Calculated properties

## tetragonal CuNi₄Pt₅ [P4/mmm], (110)-oriented surface, 5.7 Å film
DFT-r2SCAN results
net magnetization: 0.6 μB/atom

## MnCo3 [I4/mmm], (100) surface, 5.2 Å film
HSEsol results
net magnetization: 2.4 μB/atom

## tetragonal CoIrGe₂ [P4/mmm], (110)-oriented surface, 6.2 Å film
DFT (LDA) results
net magnetization: 0.1 μB/atom

## monoclinic MnSn₂Te₄ [C2/m], (110)-oriented surface, 11.7 Å film
HSEsol results
net magnetization: 0.6 μB/atom

## inverse Heusler AlFeMn₂ [F4̄3m], (110)-oriented surface, 8.0 Å film
DFT-PBEsol results
remark: doubtful
net magnetization: 0.5 μB/atom

## NdNi2P2 [I4/mmm]
DFT-PBEsol results
net magnetization: 0.6 μB/atom

## hexagonal Fe₆SiGe₂ [P6̄2m], (101̄0)-oriented surface, 16.7 Å film
DFT-r2SCAN results
net magnetization: 1.5 μB/atom

## TaTiO₄, (010) film, about 11 Å thick (on the ordered crystal's own axes)
DFT-PBEsol results
net magnetization: 0.2 μB/atom

## orthorhombic CrInS₃ [Cmc2₁]
r2SCAN+rVV10 results
net magnetization: 0.6 μB/atom

## monoclinic V₃SrO₈ [C2/m], (100)-oriented surface, 4.3 Å film
DFT-r2SCAN results
net magnetization: 0.1 μB/atom

## FeAlO4 [I41md], (110) surface, 8.7 Å film
DFT-PBEsol results
remark: not the ground state
net magnetization: 0.5 μB/atom

## trigonal BiCoTlCl₆ [P312], (112̄0)-oriented surface, 6.7 Å film
DFT-r2SCAN results
net magnetization: 0.3 μB/atom